Simulation summary

Calculations on Y2ScAu3O6 in C2/m, no. 12 with r2SCAN meta-GGA yield a density of 8.096 g/cm³, an average nearest-neighbor distance ⟨dNN⟩ of 2.076 Å, a unit-cell edge length a of 5.970 Å, a b lattice parameter of 10.34 Å, a cell parameter along the c axis of 6.364 Å and a conventional unit cell angle β of 108.3 degrees.
With r2SCAN meta-GGA, we obtain for V10CuAg in C2/m a density of 7.018 g/cm³, an average nearest-neighbor distance ⟨dNN⟩ of 2.477 Å, a unit-cell edge length a of 8.762 Å, a b lattice parameter of 6.051 Å, a cell parameter along the c axis of 6.459 Å and a conventional unit cell angle β of 109.8 degrees.
With r2SCAN meta-GGA, we obtain for Ti6N in Cmmm, no. 65 a density of 4.725 g/cm³, an average nearest-neighbor distance ⟨dNN⟩ of 2.170 Å, a unit-cell edge length a of 4.431 Å, a b lattice parameter of 8.244 Å, a cell parameter along the c axis of 5.795 Å and a ⟨dNN⟩ (N site, 6-fold coordination) of 2.083 Å.
With r2SCAN meta-GGA, we obtain for MgPb2SnSeS3 in Pm, no. 6 a density of 6.148 g/cm³, an average nearest-neighbor distance ⟨dNN⟩ of 2.787 Å, a unit-cell edge length a of 7.121 Å, a b lattice parameter of 4.080 Å, a cell parameter along the c axis of 7.215 Å and a conventional unit cell angle β of 109.3 degrees.
Calculations on CaS2 (calcium disulfide) in Immm, no. 71 with HSE06 hybrid DFT yield a density of 2.451 g/cm³, an average nearest-neighbor distance ⟨dNN⟩ of 2.369 Å, a unit-cell edge length a of 5.069 Å, a b lattice parameter of 5.095 Å, a cell parameter along the c axis of 5.465 Å and a ⟨dNN⟩ (Ca site, 8-fold coordination) of 2.936 Å.
With r2SCAN meta-GGA, we obtain for LaLuSbTe in R3m, no. 160 a density of 7.508 g/cm³, an average nearest-neighbor distance ⟨dNN⟩ of 3.079 Å, a unit-cell edge length a of 4.436 Å, a cell parameter along the c axis of 21.93 Å and a ⟨dNN⟩ (Lu site, 6-fold coordination) of 3.056 Å.
Calculations on SiGe5P8 in Cc, no. 9 with r2SCAN meta-GGA yield a density of 3.469 g/cm³, an average nearest-neighbor distance ⟨dNN⟩ of 2.298 Å, a unit-cell edge length a of 9.915 Å, a b lattice parameter of 17.14 Å, a cell parameter along the c axis of 7.200 Å and a conventional unit cell angle β of 90.51 degrees.
With r2SCAN meta-GGA, we obtain for K4H2O2BrCl in Pm, no. 6 a density of 2.311 g/cm³, an average nearest-neighbor distance ⟨dNN⟩ of 2.040 Å, a unit-cell edge length a of 6.570 Å, a b lattice parameter of 4.227 Å, a cell parameter along the c axis of 8.318 Å and a conventional unit cell angle β of 108.0 degrees.
With r2SCAN meta-GGA, we obtain for CuPt-type InGaP2 a density of 4.458 g/cm³, an average nearest-neighbor distance ⟨dNN⟩ of 2.409 Å, a unit-cell edge length a of 4.013 Å, a cell parameter along the c axis of 19.75 Å and a d_min(Ga–any atom) of 2.352 Å.
With r2SCAN meta-GGA, we obtain for Mg5ZnS2Te4 in P3m1, no. 156 a density of 3.632 g/cm³, an average nearest-neighbor distance ⟨dNN⟩ of 2.587 Å, a unit-cell edge length a of 4.333 Å, a cell parameter along the c axis of 21.41 Å and a ⟨dNN⟩ (Mg site, 4-fold coordination) of 2.684 Å.
Calculations on Tl3VSe3S in R3m with r2SCAN meta-GGA yield a density of 6.606 g/cm³, an average nearest-neighbor distance ⟨dNN⟩ of 2.544 Å, a unit-cell edge length a of 11.09 Å, a cell parameter along the c axis of 6.602 Å, a mean shortest distance from S to any other atom of 2.138 Å and a mean shortest distance from Se to any other atom of 2.288 Å.
When BaO2 (tetragonal, I4/mmm) is measured, the density is 5.43 g/cm³. With DFT (PBEsol), we obtain for BaO2 (barium peroxide) in Fm-3m, no. 225 a density of 5.041 g/cm³, an average nearest-neighbor distance ⟨dNN⟩ of 2.626 Å, a unit-cell edge length a of 6.065 Å and a d_min(Ba–any atom) of 2.626 Å.